bixbyite indium sesquioxide, Mg-on-In substitution paired with a Mg-on-In substitution (Mg_{In}–Mg_{In}), charge -1, spin 1/2, on the In site with 6 O at a mean 2.18 Å and the In site with 6 O at a mean 2.19 Å, about C1 symmetry, nucleus: O with 1 Mg at 2.10 Å and 3 In at 2.17 to 2.24 Å, 2.62 Å from the atom with the most spin
functional: r2SCAN on HSE06 geometries
remark: this charge is never the stable one; in a test radical the isotropic part was over 25% off the all-electron value
isotropic hyperfine parameter a for ¹⁷O: -25.3 MHz
A_dip(¹⁷O) (A∥ = A_iso + 2A_dip): -21.0 MHz

m-hafnium dioxide, C-on-O substitution paired with an In-on-Hf substitution (C_{O}–In_{Hf}), charge 0, spin 1/2, on the O site with 3 Hf at a mean 2.08 Å, about C1 symmetry, nucleus: O with 3 Hf at 2.05 to 2.10 Å, 2.82 Å from the atom with the most spin
functional: PBEsol on HSE06 geometries
isotropic hyperfine parameter a for ¹⁷O: -7.14 MHz
A_dip(¹⁷O) (A∥ = A_iso + 2A_dip): -3.80 MHz
¹⁷O nuclear quadrupole coupling e²Qq/h: -0.65 MHz
site spin magnetisation (Voronoi-cell integration): 0.025 electrons

α-quartz silicon dioxide, Os-on-Si substitution (Os_{Si}), charge +2, spin 1, about C2 symmetry, nucleus: O with 2 Si at 1.59 to 1.64 Å, 3.52 Å from the atom with the most spin, mean of 2 alike
functional: PBEsol on HSE06 geometries
remark: the ground state is unsure
isotropic hyperfine parameter a for ¹⁷O: -0.96 MHz
A_dip(¹⁷O) (A∥ = A_iso + 2A_dip): -0.56 MHz
¹⁷O nuclear quadrupole coupling e²Qq/h: -4.95 MHz
site spin magnetisation (Voronoi-cell integration): 0.005 electrons

α-aluminium oxide (space group R-3c), Si-on-Al substitution paired with a Zn-on-Al substitution (Si_{Al}–Zn_{Al}), charge +1, spin 1/2, about C1 symmetry, nucleus: O with 3 Al at 1.86 to 1.95 Å and 1 Zn at 2.07 Å, with the most spin
functional: HSE06 hybrid DFT
isotropic hyperfine parameter a for ¹⁷O: -27.3 MHz
A_dip(¹⁷O) (A∥ = A_iso + 2A_dip): -34.0 MHz
¹⁷O nuclear quadrupole coupling e²Qq/h: -3.40 MHz
EFG asymmetry parameter η: 0.72
site spin magnetisation (Voronoi-cell integration): 0.202 electrons
s-projected spin magnetization within the atom's PAW sphere: 0.005 electrons

m-zirconium oxide, N-on-O substitution paired with a Si-on-Zr substitution (N_{O}–Si_{Zr}), charge 0, spin 1/2, on the O site with 4 Zr at a mean 2.21 Å, about C1 symmetry, nucleus: O with 3 Zr at 2.05 to 2.15 Å, 3.24 Å from the atom with the most spin
functional: PBEsol on HSE06 geometries
remark: this charge is never the stable one
isotropic hyperfine parameter a for ¹⁷O: -1.33 MHz
A_dip(¹⁷O) (A∥ = A_iso + 2A_dip): -1.96 MHz
¹⁷O nuclear quadrupole coupling e²Qq/h: -0.59 MHz
site spin magnetisation (Voronoi-cell integration): 0.013 electrons

hafnon (hafnium orthosilicate), antisite Si on the Hf sublattice paired with interstitial H (Si_{Hf}–H_{i}), charge +2, spin 1/2, about C1 symmetry, nucleus: O with 1 Si at 1.67 Å and 1 Hf at 2.15 Å, with the most spin
functional: DD-PBE0 on HSE06 geometries
isotropic hyperfine parameter a for ¹⁷O: -49.9 MHz
A_dip(¹⁷O) (A∥ = A_iso + 2A_dip): -119 MHz
¹⁷O nuclear quadrupole coupling e²Qq/h: -13.0 MHz
site spin magnetisation (Voronoi-cell integration): 0.765 electrons

zinc(II) oxide, Al-on-Zn substitution paired with a Cu-on-Zn substitution (Al_{Zn}–Cu_{Zn}), charge +1, spin 1/2, about Cs symmetry, nucleus: O with 4 Zn at 1.97 to 1.98 Å, 4.98 Å from the atom with the most spin
functional: HSE06 hybrid DFT
isotropic hyperfine parameter a for ¹⁷O: -1.16 MHz
A_dip(¹⁷O) (A∥ = A_iso + 2A_dip): -0.57 MHz
¹⁷O nuclear quadrupole coupling e²Qq/h: -0.31 MHz
EFG asymmetry parameter η: 0.05
site spin magnetisation (Voronoi-cell integration): 0.003 electrons
p-orbital spin population in the atom's PAW sphere: 0.002 electrons

rutile titania (space group P4_2/mnm), Pt-on-Ti substitution (Pt_{Ti}), charge +2, spin 1, about C1 symmetry, nucleus: O with 1 Pt at 1.96 Å and 2 Ti at 1.97 to 1.99 Å, 2.52 Å from the atom with the most spin, mean of 2 alike
functional: PBEsol on HSE06 geometries
isotropic hyperfine parameter a for ¹⁷O: -1.59 MHz
A_dip(¹⁷O) (A∥ = A_iso + 2A_dip): -9.10 MHz
¹⁷O nuclear quadrupole coupling e²Qq/h: -5.01 MHz
site spin magnetisation (Voronoi-cell integration): 0.110 electrons

bixbyite yttrium(III) oxide, Al-on-Y substitution paired with an Al-on-Y substitution (Al_{Y}–Al_{Y}), charge +1, spin 1/2, on the Y site with 6 O at a mean 2.28 Å and the Y site with 6 O at a mean 2.28 Å, about C1 symmetry, nucleus: O with 1 Al at 1.85 Å and 3 Y at 2.34 to 2.38 Å, 2.48 Å from the atom with the most spin
functional: DD-PBE0 on HSE06 geometries
remark: a lower, rearranged state exists
isotropic hyperfine parameter a for ¹⁷O: -25.0 MHz
A_dip(¹⁷O) (A∥ = A_iso + 2A_dip): -16.2 MHz
¹⁷O nuclear quadrupole coupling e²Qq/h: -1.44 MHz
site spin magnetisation (Voronoi-cell integration): 0.092 electrons

magnesia, F-on-O substitution paired with a N-on-O substitution (F_{O}–N_{O}), charge +1, spin 1/2, about C2 symmetry, nucleus: O with 6 Mg at 2.08 to 2.14 Å, 2.96 Å from the atom with the most spin, mean of 2 alike
functional: HSE06 hybrid DFT
isotropic hyperfine parameter a for ¹⁷O: -0.70 MHz
A_dip(¹⁷O) (A∥ = A_iso + 2A_dip): -1.63 MHz
¹⁷O nuclear quadrupole coupling e²Qq/h: 0.37 MHz
EFG asymmetry parameter η: 0.65
site spin magnetisation (Voronoi-cell integration): 0.007 electrons
p-orbital spin population in the atom's PAW sphere: 0.006 electrons

HZO (space group Pc), Mg-on-Hf substitution paired with a Ta-on-Hf substitution (Mg_{Hf}–Ta_{Hf}), polar orthorhombic phase, Hf and Zr in alternate (001) planes, charge 0, spin 1/2, about C1 symmetry, nucleus: O with 2 Zr at 2.05 to 2.13 Å and 1 Hf at 2.15 Å, 2.8 Å from the atom with the most spin
functional: DD-PBE0 on HSE06 geometries
isotropic hyperfine parameter a for ¹⁷O: -4.91 MHz
A_dip(¹⁷O) (A∥ = A_iso + 2A_dip): -4.18 MHz
¹⁷O nuclear quadrupole coupling e²Qq/h: 2.13 MHz
site spin magnetisation (Voronoi-cell integration): 0.022 electrons

hexagonal lanthanum(III) oxide, Sc-on-La substitution (Sc_{La}), charge +1, spin 1/2, about Cs symmetry, nucleus: O with 4 La at 2.38 to 2.46 Å, 3.0 Å from the atom with the most spin, mean of 2 alike
functional: r2SCAN on HSE06 geometries
remark: in a test radical the isotropic part was over 25% off the all-electron value
isotropic hyperfine parameter a for ¹⁷O: -4.12 MHz
A_dip(¹⁷O) (A∥ = A_iso + 2A_dip): -5.35 MHz

beta-Ga2O3 (space group C2/m), Mg on Ga's site next to Zn on Ga's site, charge 0, spin 1, on the Ga site with 4 O at a mean 1.84 Å and the Ga site with 6 O at a mean 2.00 Å, about C1 symmetry, nucleus: O with 1 Ga at 1.89 Å, 1 Zn at 1.98 Å and 1 Mg at 2.07 Å, with the most spin
functional: HSE06 hybrid DFT
remark: the ground state is unsure
isotropic hyperfine parameter a for ¹⁷O: -29.7 MHz
A_dip(¹⁷O) (A∥ = A_iso + 2A_dip): -61.0 MHz
¹⁷O nuclear quadrupole coupling e²Qq/h: -11.9 MHz
EFG asymmetry parameter η: 0.26
site spin magnetisation (Voronoi-cell integration): 0.795 electrons
s-projected spin magnetization within the atom's PAW sphere: 0.013 electrons